Calculated properties

With SevenNet-0 (machine-learned potential), we obtain for MgSrS2O8 in R-3, #148 a mean atomic volume of 12.3 Å3/atom.
With r²SCAN, we obtain for Zr4TiCu in P4/mmm a ρ0λ along c of 18.94 10⁻¹⁶ Ω m².
Calculations on ZnCuMg in I4mm, #107 with r²SCAN yield an in-plane ρλ product of 9.489 10⁻¹⁶ Ω m² and a ρ0λ along c of 10.59 10⁻¹⁶ Ω m².
Calculations on Cd2SrH6 in P-31m, #162 with SCAN+rVV10 yield an effective mass of electrons of 0.52 m0.
With HSE06, we obtain for ZnAuNd2Si2 in P-6m2, #187 (6 GPa) (remark: doubtful: the run may have ended in a false, metastable or unconverged electronic or spin state) a largest on-site spin moment of 3.498 μB.
Calculations on KIF6 in R-3, #148 with rMS-RPBEl (remark: doubtful: this method may have relaxed the cell to another structure than the given one) yield a mean atomic volume of 20.3 Å3/atom.
Calculations on ordered AuGa0.5Al0.5O2 in P-6m2, #187 with PET-OMAD-S+D3(BJ) (machine-learned potential) yield a C44 of 36.75 GPa, a Poisson's ratio (Voigt–Reuss–Hill average) of 0.328, a vL (polycrystal) of 5.245 km/s, a vt (polycrystal) of 2.654 km/s and a Debye temperature (elastic) of 395.2 K.
Calculations on K2BaW2O8 in R-3m with TPSS (remark: doubtful) yield a reciprocal of the direction-averaged inverse hole effective mass of 4.544 m0.